DFT results

HfTi2VO8 (space group Cm), S substituting for O (site 2 of 8), 1 in 32 by HSE06 → calculated occupied-unoccupied gap 2.812 eV, M_tot per cell 4 μ_B, highest spin magnetic moment among all atomic sites 1.012 μ_B
ZnInAlTe4 (space group I-4), Pb substituting for Al, 1 in 5 by DD-r2SCANH → calculated occupied-unoccupied gap 0.823 eV, M_tot per cell 1 μ_B, highest spin magnetic moment among all atomic sites 0.134 μ_B
ordered InP0.625Sb0.375 (space group Pm, #6), neutral P_Sb (site 2 of 3), supercell of 32 atoms by r2SCAN+rVV10 → calculated occupied-unoccupied gap 0.000 eV
Ga3NPAs (space group P3m1, #156), Sb_As (site 1 of 2), substitution level 1/8 by HSE06 → calculated occupied-unoccupied gap 0.000 eV
ordered ScTa0.5Nb0.5O4 (space group Immm, #71), N_O (next to 2 Sc and 1 Ta), doped with 4.17% nitrogen by PBEsol → calculated occupied-unoccupied gap 0.452 eV
ordered In0.625Ga0.375As (space group R3, #146), Cd_Ga, substitution level 1/6 by PBEsol → calculated occupied-unoccupied gap 0.000 eV
ScSi2NbO8 (space group I-4, #82), Ga_Si (site 2 of 2), substitution level 1/4 by DD-RSH-CAM → calculated occupied-unoccupied gap 0.000 eV, M_tot per cell 1 μ_B, highest spin magnetic moment among all atomic sites 0.304 μ_B
ZnAl2O4 spinel, Ni_Al, substitution level 1/16 by PBEsol → calculated occupied-unoccupied gap 0.000 eV